According to DFT-LDA, NNaO$_3$ (R32) (+6.75% shear, axes [1-100] and [0001]) has an energy relative to the unstrained structure of 1.874 meV per atom and a shear component of the stress tensor of 0.751 GPa.
At the Stillinger-Weber (force field) level, ordered Hg$_{0.5}$Zn$_{0.5}$Te (P3m1) (uniaxially strained by +1% along [0001]) shows a lowest optical phonon frequency at Γ (imaginary shown as negative) of 45.94 cm-1.
According to PBE+D3(BJ), MoS$_4$Se$_4$W$_3$ (P3m1) (biaxial ε$_∥$ = -2%, (0001) plane) (remark: doubtful) has a hole eff. mass (directional harmonic avg.) of 0.889 m_e.
According to rigid-ion Morse (force field), BaO$_6$SrTiZr (F-43m) (biaxial ε$_∥$ = -2%, (001) plane) has an energy relative to the unstrained structure of 10.62 meV per atom and a mean in-plane normal stress in the tension-positive convention of -6.602 GPa.